Simulation summary

crystal & case & theory & remark & result \\
\hline
amorphous HfO2 with 6.7 OH per nm² & reaction MoO2Cl2 → MoO2Cl* + Cl* at a full inhibitor layer of acetylacetone (enol) (bound by Hacac + OH* → C5H7O2* + H2O; 3.3 per nm²), 1.19 nm² cell, gas at 10 Pa & transition-state theory on r2SCAN+rVV10 & not checked against measurements; a surface atom is drawn up, over an unknown barrier; from a constrained structure, not a true saddle; one patch of a glass that a learned potential made; the product can fall back, so it assumes a further step that takes 1 s; the top may be a constrained point on the way into the layer; with estimated vibrations & log10 of net reaction events per site per second at 250 °C, disregarding competing reactions -9.6; log10 of net reaction events per site per second at 400 °C, disregarding competing reactions -10.5; log10 of net reaction events per site per second at 550 °C, disregarding competing reactions -11.1 \\
amorphous Si$_{3}$N$_{4}$ film surface with NH$_{2}$ and NH site densities of 4.3 and 4.3 nm⁻², respectively & reaction [C2F3O2]* + Ru(tmm)(CO)3 → [C2F3O2]Ru(tmm)(CO)2* + CO (Ru(tmm)(CO)3 = tricarbonyl(trimethylenemethane)ruthenium) at a full inhibitor layer of CF3COOH (bound by CF3COOH + NH2* → C2O2F3* + NH3; 3.4 per nm²), less one molecule per cell,, lateral cell area 1.16 nm², under 10 Pa of gas & transition-state theory on r2SCAN+rVV10 & not checked against measurements; an unconfirmed saddle; its edge-sharing tetrahedra may be unusually reactive; one patch of a glass that a learned potential made; the separated products may be too high; the slab has a lower form; with estimated vibrations & log10 of net reaction events per site per second at 150 °C, disregarding competing reactions -14.4; log10 of net reaction events per site per second at 250 °C, disregarding competing reactions -11.7; log10 of net reaction events per site per second at 350 °C, disregarding competing reactions -9.8 \\
clean C54-TiSi$_{2}$(001) surface & reaction MoCp2H2 → MoH2(C5H5)* + C5H5* (MoCp2H2 = bis(cyclopentadienyl)dihydridomolybdenum), lateral cell area 1.57 nm², under 10 Pa of gas & transition-state theory on optB88-vdW//r2SCAN+rVV10 & r2SCAN+rVV10 missed its lab check on sticking probabilities; a higher saddle may lie on the way; other bonds change too; the adsorbed molecule has a nearly broken bond; the slab has a lower form; with estimated vibrations & log10 of net reaction events per site per second at 150 °C, disregarding competing reactions 2.9; log10 of net reaction events per site per second at 250 °C, disregarding competing reactions 4.1; log10 of net reaction events per site per second at 350 °C, disregarding competing reactions 4.1; log10 of net reaction events per site per second at 450 °C, disregarding competing reactions 4.1 \\
hydroxylated monoclinic ZrO$_{2}$(-111) facet bearing 4.5 bridging OH groups per square nanometer & reaction [C4H9S]* + HfCl4 → Cl* + [C4H9S]HfCl3 at a full inhibitor layer of butanethiol (bound by BuSH + OH* → C4H9S* + H2O; 3.0 per nm²), lateral cell area 1.33 nm², under 10 Pa of gas & transition-state theory on r2SCAN+rVV10 & not checked against measurements; no saddle was found; the adsorbed product is only the whole precursor, with a bridging ligand; the products lie above the transition state; with estimated vibrations & log10 of net reaction events per site per second at 150 °C, disregarding competing reactions -18.6; log10 of net reaction events per site per second at 250 °C, disregarding competing reactions -11.3; log10 of net reaction events per site per second at 350 °C, disregarding competing reactions -6.3 \\
bare Ru(0001) & reaction Ru(dmbd)(CO)3 → C9H9O3Ru* + H* (by C-H scission; Ru(dmbd)(CO)3 = tricarbonyl(2,3-dimethylbutadiene)ruthenium) at a full inhibitor layer of butanal (bound by butanal → C4H7O* + ½ H2; 3.8 per nm²), less one molecule per cell,, 1.57 nm² cell, gas at 10 Pa & transition-state theory on r2SCAN+rVV10 & not checked against measurements; assumes that the H is carried off; with estimated vibrations & log10 of net reaction events per site per second at 150 °C, disregarding competing reactions -2.7; log10 of net reaction events per site per second at 250 °C, disregarding competing reactions -2.7; log10 of net reaction events per site per second at 350 °C, disregarding competing reactions -2.7 \\
amorphous Al$_{2}$O$_{3}$ surface bearing 7.2 OH groups per nm² & reaction C3H4F3S* + H* → CF3C2H4SH at a full inhibitor layer of CF3C2H4SH (bound by CF3C2H4SH + OH* → C3H4SF3* + H2O; 2.7 per nm²), 1.11 nm² supercell & transition-state theory on ωB97M-V//r2SCAN+rVV10 & r2SCAN+rVV10 missed its lab check on layers' densities and losses; one patch of a glass that a learned potential made; the loss may only thin the layer; the slab has a lower form & log10 of net reaction events per site per second at 150 °C, disregarding competing reactions 6.7; log10 of net reaction events per site per second at 250 °C, disregarding competing reactions 9.0; log10 of net reaction events per site per second at 350 °C, disregarding competing reactions 10.4; log10 of net reaction events per site per second at 450 °C, disregarding competing reactions 11.1 \\
methylated amorphous SiO$_{2}$ with 2.8 × 10¹⁴ Si-CH$_{3}$/cm² and 1.4 × 10¹⁴ OH/cm² (SiOCH model) & reaction O-H* + HfCl4 → O-HfCl3* + HCl at a full inhibitor layer of acetic acid (bound by AcOH + OH* → C2H3O2* + H2O; 0.7 per nm²), lateral cell area 1.45 nm², under 10 Pa of gas & transition-state theory on rev-vdW-DF2//r2SCAN+rVV10 & not checked against measurements; one patch of a glass that a learned potential made; the slab may have a lower form; with estimated vibrations & log10 of net reaction events per site per second at 150 °C, disregarding competing reactions -4.0; log10 of net reaction events per site per second at 250 °C, disregarding competing reactions -3.3; log10 of net reaction events per site per second at 350 °C, disregarding competing reactions -2.8 \\
bare Cu(111) & reaction [C4H9O3P]H* + RuCp2 → [C4H9O3P]Ru(C5H5)* + CpH (RuCp2 = bis(cyclopentadienyl)ruthenium) at a full inhibitor layer of butylphosphonic acid (bound by BuPO3H2 → PC4H10O3* + ½ H2; 5.4 per nm²), 1.48 nm² cell, gas at 10 Pa & transition-state theory on r2SCAN+rVV10 & not checked against measurements; from a constrained structure, not a true saddle; the final products' energy is unknown; with estimated vibrations & log10 of net reaction events per site per second at 150 °C, disregarding competing reactions -68.3; log10 of net reaction events per site per second at 250 °C, disregarding competing reactions -55.2; log10 of net reaction events per site per second at 350 °C, disregarding competing reactions -46.3 \\
amorphous Ta$_{2}$O$_{5}$ surface bearing 4.7 OH groups per nm² & reaction O-H* + HfCp(OMe)3 → O-Hf(C5H5)(OMe)2* + MeOH (HfCp(OMe)3 = (cyclopentadienyl)trimethoxohafnium), lateral cell area 1.27 nm², under 10 Pa of gas & transition-state theory on rev-vdW-DF2//r2SCAN+rVV10 & this method missed its lab check on sticking probabilities; includes a rearrangement of the surface; one patch of a glass that a learned potential made; the slab has a lower form; with estimated vibrations & log10 of net reaction events per site per second at 150 °C, disregarding competing reactions 4.1; log10 of net reaction events per site per second at 250 °C, disregarding competing reactions 4.1; log10 of net reaction events per site per second at 350 °C, disregarding competing reactions 3.9; log10 of net reaction events per site per second at 450 °C, disregarding competing reactions 3.0 \\
H-passivated Si(100)-2×1 with each dimer atom bonded to one H & reaction HfCpCl3 → Hf(C5H5)Cl2* + Cl* (opening one of the surface's Si-Si bonds; HfCpCl3 = trichloro(cyclopentadienyl)hafnium), lateral cell area 1.18 nm², under 10 Pa of gas & transition-state theory on r2SCAN+rVV10 & this method missed its lab check on sticking probabilities; the product can fall back, so it assumes a further step that takes 1 s; with estimated vibrations & log10 of net reaction events per site per second at 150 °C, disregarding competing reactions -21.8; log10 of net reaction events per site per second at 250 °C, disregarding competing reactions -20.5; log10 of net reaction events per site per second at 350 °C, disregarding competing reactions -19.6; log10 of net reaction events per site per second at 450 °C, disregarding competing reactions -18.9 \\
clean (110) surface of tungsten & reaction Mo(NtBu)2(NMe2)2 → Mo(NtBu)2(NMe2)* + NMe2* (Mo(NtBu)2(NMe2)2 = bis(tert-butylimido)bis(dimethylamido)molybdenum) at a full inhibitor layer of acetylacetone (enol) (bound by Hacac → C5H7O2* + ½ H2; 2.7 per nm²), less one molecule per cell,, lateral cell area 1.48 nm², under 10 Pa of gas & transition-state theory on optB88-vdW//r2SCAN+rVV10 & not checked against measurements; a product has no bond to the surface, and might desorb; its electronic state is in doubt; the product can fall back, so it assumes a further step that takes 1 s; with estimated vibrations & log10 of net reaction events per site per second at 150 °C, disregarding competing reactions -13.2; log10 of net reaction events per site per second at 250 °C, disregarding competing reactions -14.4; log10 of net reaction events per site per second at 350 °C, disregarding competing reactions -15.3 \\
clean (110) surface of molybdenum & reaction MoCl5 → MoCl5* (between the inhibitors) at a full inhibitor layer of 1-octanethiol (bound by OctSH → C8H17S* + ½ H2; 5.9 per nm²), less one molecule per cell,, lateral cell area 1.54 nm², under 10 Pa of gas & transition-state theory on rev-vdW-DF2//r2SCAN+rVV10 & not checked against measurements; each molecule is taken to wait as the bound ion; from a constrained structure, not a true saddle; its electronic state is in doubt; the adsorbed precursor is ionized, so this holds only at about one per cell; the inhibitors move aside, over an unknown barrier; the reference layer relaxed to a lower form; the top may be a constrained point on the way into the layer; with estimated vibrations & log10 of net reaction events per site per second at 250 °C, disregarding competing reactions -2.0; log10 of net reaction events per site per second at 400 °C, disregarding competing reactions -1.8; log10 of net reaction events per site per second at 550 °C, disregarding competing reactions -1.6 \\
amorphous Si2N2O with 1.7 NH2, 3.4 OH and 3.4 NH per nm² & reaction O-H* + Ru(tmm)(CO)3 → O-Ru(CO)3(tmm·H)* (Ru(tmm)(CO)3 = tricarbonyl(trimethylenemethane)ruthenium) at a full inhibitor layer of (dimethylamino)trimethylsilane (bound by SiMe3(NMe2) + H* → SiC3H9* + C2H7N; 2.5 per nm²), 1.18 nm² cell, gas at 10 Pa & transition-state theory on optB88-vdW//r2SCAN+rVV10 & not checked against measurements; from a constrained structure, not a true saddle; its edge-sharing tetrahedra may be unusually reactive; one patch of a glass that a learned potential made; the final products' energy is unknown; the slab has a lower form; with estimated vibrations & log10 of net reaction events per site per second at 150 °C, disregarding competing reactions -40.0; log10 of net reaction events per site per second at 250 °C, disregarding competing reactions -32.5; log10 of net reaction events per site per second at 350 °C, disregarding competing reactions -27.4 \\
AlN(0001) with 0.75 ML NH$_{2}$ + 0.25 ML NH$_{3}$ on the surface Al atoms & reaction N-H* + MoO2Cl2 → N-MoOCl2(OH)*, lateral cell area 1.00 nm², under 10 Pa of gas & transition-state theory on ωB97M-V//r2SCAN+rVV10 & r2SCAN+rVV10 missed its lab check on sticking probabilities; a higher saddle may lie on the way; includes a surface proton's move; other bonds change too; the polar slab has an unscreened field; the product can fall back, so it assumes a further step that takes 1 s; with estimated vibrations & log10 of net reaction events per site per second at 150 °C, disregarding competing reactions -2.0; log10 of net reaction events per site per second at 250 °C, disregarding competing reactions -4.5; log10 of net reaction events per site per second at 350 °C, disregarding competing reactions -6.2; log10 of net reaction events per site per second at 450 °C, disregarding competing reactions -7.4 \\
Cu native-oxide surrogate, Cu$_{2}$O(100) with 5.6 bridging OH per square nanometer & reaction O-H* + Ru(tmm)(CO)3 → O-Ru(CO)3(tmm·H)* (Ru(tmm)(CO)3 = tricarbonyl(trimethylenemethane)ruthenium) at a full inhibitor layer of bis(dimethylamino)dimethylsilane (bound by SiMe2(NMe2)2 + H* → SiC4H12N* + C2H7N; 1.4 per nm²), lateral cell area 1.43 nm², under 10 Pa of gas & transition-state theory on rev-vdW-DF2//r2SCAN+rVV10 & not checked against measurements; the product can fall back, so it assumes a further step that takes 1 s; with estimated vibrations & log10 of net reaction events per site per second at 150 °C, disregarding competing reactions -19.9; log10 of net reaction events per site per second at 250 °C, disregarding competing reactions -18.7; log10 of net reaction events per site per second at 350 °C, disregarding competing reactions -17.9 \\
amorphous TiO$_{2}$ surface bearing 4.1 OH groups per nm² & reaction O-H* + MoO2Cl2 → O-MoO2Cl* + HCl at a full inhibitor layer of 3-hexyne (bound by hexyne + H* → C6H11*; 2.7 per nm²), less one molecule per cell,, lateral cell area 1.46 nm², under 10 Pa of gas & transition-state theory on rev-vdW-DF2//r2SCAN+rVV10 & not checked against measurements; an unconfirmed saddle; one patch of a glass that a learned potential made; the separated products may be too high; with estimated vibrations & log10 of net reaction events per site per second at 250 °C, disregarding competing reactions 4.2; log10 of net reaction events per site per second at 400 °C, disregarding competing reactions 4.0; log10 of net reaction events per site per second at 550 °C, disregarding competing reactions 3.6 \\